Within r2SCAN, monoclinic CaS$_3$O$_{10}$(10$\bar{1}$) (P2$_1$/c) (top layer a half layer of O, then a half layer of O, O, S$_3$O$_2$, CaO$_4$, 2 O, CaO$_4$, S$_3$O$_2$, O and 2 O, from the bulk band edges) is found to have an electron affinity (EA) of 2.73 eV.
Within r2SCAN, a (103)-oriented surface of tetragonal Bi$_2$O$_2$Te (bismuth oxytelluride) (I4/mmm) (top layer O, then Bi, from the bulk band edges) is found to have an electron affinity (EA) of 4.21 eV.
Within HSE06, the (110) surface of In7AlP8 (F-43m) (ending in In3AlP4 over P, from the bulk band edges) is found to have an electron affinity (EA) of 3.99 eV.
rhombohedral Ba$_3$In$_4$O$_9$(01$\bar{1}$2) (R32) (top layer O, then Ba, from the bulk band edges) was studied in r2SCAN, where its electron affinity (EA) equals 2.34 eV.